DFT results

(101) surface of α-cristobalite SiO₂ with 4.9 Q³ silanols/nm², band of the Si-O stretch of OH bonded to Si (2 modes per cell) at the reacting site after the step O-HfCl3* + NH3 → O-HfCl2(NH2)* + HCl (earlier: HfCl4 binds at O-H and loses Cl as HCl), supercell cross-section 1.6 nm²
functional: DFT-PBEsol
remark: not checked against measurements; another conformer than in r2SCAN+rVV10; the product may have lower forms
IR band intensity per simulation cell (electric field along the surface normal): 36 km/mol

bare Ru(0001) surface, band of the bend of CH bonded to two C and Ru (mixed with the skeletal bend at CH bonded to two C and Ru; the 5th highest in wavenumber of 7 such; one mode per cell) at the reacting site after the step aniline → NHPh* + H* (aniline dissociates at a bond to H), supercell cross-section 1.0 nm²
functional: rev-vdW-DF2
remark: not checked against measurements; the product may have lower forms
IR band intensity per simulation cell (electric field along the surface normal): 0.1 km/mol

m-HfO₂(1̄11) surface without adsorbates, band of the rock of CH3 bonded to N (the higher in wavenumber of 2 such; one mode per cell) at the reacting site after the step SiMe3(NMe2) → SiMe3* + NMe2*, supercell cross-section 1.3 nm²
functional: rev-vdW-DF2
remark: not checked against measurements; the product may have lower forms
IR band intensity per simulation cell (electric field along the surface normal): 5.5 km/mol

amorphous InGaZnO₄ surface carrying 6.9 × 10¹⁴ OH/cm², band of the Ga-F stretch of F bonded to Ga and W (mixed with the Zn-O stretch of OH bonded to two Zn; one mode per cell) at the reacting site before the step O-H* + O-WF5* → (O)2WF4* + HF (earlier: WF6 binds at O-H and loses F as HF), supercell cross-section 1.2 nm²
functional: rev-vdW-DF2
remark: not checked against measurements; one small patch, and a learned potential made the glass; less sure, as it couples to atoms that were held
IR band intensity per simulation cell (electric field along the surface normal): 1.8 km/mol

β-Si₃N₄(101̄0) with surface densities of 4.5 nm⁻² for NH₂ and 4.5 nm⁻² for NH, band of the antisymmetric N-C stretch of CH3 bonded to N (3 modes per cell) at the reacting site after the step N-H* + Hf(NMe2)4 → N-Hf(NMe2)3* + HNMe2, supercell cross-section 1.3 nm²
functional: r2SCAN+rVV10
remark: not checked against measurements; the product may have lower forms
IR band intensity per simulation cell (electric field along the surface normal): 18 km/mol

otherwise hydrogen-terminated Si(111) surface, band of the Ge-Cl stretch of Cl bonded to Ge (one mode per cell) at the reacting site before the step Cl* + H* → HCl(g) (at two neighbouring top atoms (Ge-Cl and Ge-H)), supercell cross-section 1.2 nm²
functional: DFT-PBEsol
remark: not checked against measurements
IR band intensity per simulation cell (electric field along the surface normal): 13 km/mol

bare Cu(111) surface, band of the scissor of CH2 bonded to C and S (one mode per cell) at the reacting site after the step EtSH → SEt* + H* (EtSH dissociates at a bond to H), supercell cross-section 0.9 nm²
functional: rev-vdW-DF2
remark: not checked against measurements; the product may have lower forms
IR band intensity per simulation cell (electric field along the surface normal): 0.2 km/mol

hydroxyl-bearing (111) face of Y₂O₃ (bixbyite structure) with 3.1 OH per nm² in bridging sites, band of the rock of CH3 bonded to Si (the 3rd highest in wavenumber of 3 such; one mode per cell) at the reacting site after the step O-H* + SiMe3(NMe2) → O-SiMe3* + HNMe2, supercell cross-section 1.9 nm²
functional: r2SCAN+rVV10
remark: not checked against measurements; the product may have lower forms
IR band intensity per simulation cell (electric field along the surface normal): 0.0 km/mol

bare Mo(110) surface, band of the rock of CH3 bonded to three Mo (the higher in wavenumber of 2 such; one mode per cell) at the reacting site after the step AlMe3 → AlMe2* + Me*, supercell cross-section 1.1 nm²
functional: r2SCAN+rVV10
remark: not checked against measurements; the product may have lower forms
IR band intensity per simulation cell (electric field along the surface normal): 0.0 km/mol

hydroxylated α-Al₂O₃(0001) (15.3 bridging OH/nm²), band of the O-H stretch of hydrogen-bonded OH bonded to three Al (one mode per cell) at the reacting site after the step O-SiMe3* + AlMe3 → O-AlMe2* + SiMe4 (earlier: SiMe3(NMe2) binds at O-H and loses NMe2 as HNMe2), supercell cross-section 1.4 nm²
functional: rev-vdW-DF2
remark: not checked against measurements; the product may have lower forms
IR band intensity per simulation cell (electric field along the surface normal): 8.2 km/mol

AlN(10-10), with one NH2 on each top Al and one H on each top N, band of the wag of NH2 bonded to Al (the lower in wavenumber of 2 such; 2 modes per cell) at the reacting site before the step N-H* + N-Hf(NH2)3* → (N)2Hf(NH2)2* + NH3 (earlier: HfCl4 binds at N-H and loses Cl as HCl, then NH3 replaces the grafted group's Cl with NH2, releasing HCl (three times)), 0.9 nm² cell
functional: DFT-PBEsol
remark: not checked against measurements; another conformer than in r2SCAN+rVV10; rough, from few k-points
IIR per cell (in-plane, x + y): 360 km/mol

amorphous Si₂N₂O slab bearing 1.7 NH₂, 3.4 OH and 3.4 NH per square nanometer of surface, band of the bend of OH bonded to Si (mixed with the rock of NH2 bonded to Si; antisymmetric Si-N stretch of NH bonded to two Si; the 3rd highest in wavenumber of 3 such; one mode per cell), supercell cross-section 1.2 nm²
functional: r2SCAN+rVV10
remark: not checked against measurements; one small patch, and a learned potential made the glass
IR band intensity per simulation cell (electric field along the surface normal): 13 km/mol

Si0.5Ge0.5(100)-(2×1), with one H on each dimer atom, band of the Si-Si stretch of Si bonded to three C and Si (mixed with the motion of the slab's own bonds; one mode per cell) at the reacting site after the step Si-H* + SiMe3(NMe2) → Si-SiMe3* + HNMe2, 1.2 nm² cell
functional: DFT-PBEsol
remark: not checked against measurements; one random arrangement of the alloy; the product may have lower forms
IR band intensity per simulation cell (electric field along the surface normal): 0.1 km/mol

H₂S/zb-ZnS(110) (one molecule per top-layer Zn, 1/3 dissociated into SH and H), band of the less bonded S-H stretch of hydrogen-bonded SH2 bonded to Zn (one mode per cell), supercell cross-section 1.2 nm²
functional: DFT-PBEsol
remark: not checked against measurements; rough, from few k-points
IIR per cell (in-plane, x + y): 440 km/mol

bare Ir(111) surface, band of the antisymmetric C-H stretch of CH3 bonded to N (the highest in wavenumber of 3 such; one mode per cell) at the reacting site after the step Hf(NMe2)4 → Hf(NMe2)3* + NMe2*, supercell cross-section 1.0 nm²
functional: r2SCAN+rVV10
remark: not checked against measurements; the product may have lower forms
IR band intensity per simulation cell (electric field along the surface normal): 0.4 km/mol

bare Rh(111) surface, band of the Al-Cl stretch of Cl bonded to Al (one mode per cell) at the reacting site after the step AlCl3 → AlCl2* + Cl*, supercell cross-section 1.0 nm²
functional: r2SCAN+rVV10
remark: not checked against measurements; the product may have lower forms
IR band intensity per simulation cell (electric field along the surface normal): 50 km/mol

Ga₂O₃(010) (β phase, clean surface), band of the antisymmetric N-C stretch of CH3 bonded to N (mixed with the skeletal bend at Ga bonded to N and three O; one mode per cell) at the reacting site after the step SiMe3(NMe2) → SiMe3* + NMe2*, supercell cross-section 1.4 nm²
functional: r2SCAN+rVV10
remark: not checked against measurements; the product may have lower forms
IR band intensity per simulation cell (electric field along the surface normal): 0.1 km/mol

bare monoclinic ZrO2(-111), band of the antisymmetric C-H stretch of CH3 bonded to Si (6 modes per cell) at the reacting site after the step SiMe3(NMe2) → SiMe3* + NMe2*, 1.3 nm² cell
functional: r2SCAN+rVV10
remark: not checked against measurements; the product may have lower forms
IR band intensity per simulation cell (electric field along the surface normal): 24 km/mol

hydroxyl-terminated MgO(111) (bridging OH, 13.1 nm⁻²), band of the rock of CH3 bonded to N (mixed with the antisymmetric N-C stretch of CH3 bonded to N; the 3rd highest in wavenumber of 3 such; 6 modes per cell) at the reacting site after the step O-H* + Hf(NMe2)4 → O-Hf(NMe2)3* + HNMe2, supercell cross-section 0.9 nm²
functional: r2SCAN+rVV10
remark: not checked against measurements; the product may have lower forms
IR band intensity per simulation cell (electric field along the surface normal): 0.6 km/mol

TiN(111), with a full layer of NH in the places of the next N, band of the bend of NH bonded to three Ti (mixed with the symmetric Ti-N stretch of NH bonded to three Ti; Ti-N stretch of NH bonded to three Ti; the 2nd highest in wavenumber of 3 such; 10 modes per cell), 0.9 nm² cell
functional: r2SCAN+rVV10
remark: not checked against measurements; an idealized termination; less sure, as it couples to atoms that were held
IR band intensity per simulation cell (electric field along the surface normal): 0.0 km/mol

GaN(101̄0) with all Ga on-top sites singly occupied by NH₂ and all N on-top sites by H, band of the rock of NH2 bonded to Ga (4 modes per cell) at the reacting site before the step N-H* + HfCl4 → N-HfCl3* + HCl, supercell cross-section 1.0 nm²
functional: r2SCAN+rVV10
remark: not checked against measurements
IR band intensity per simulation cell (electric field along the surface normal): 1.3 km/mol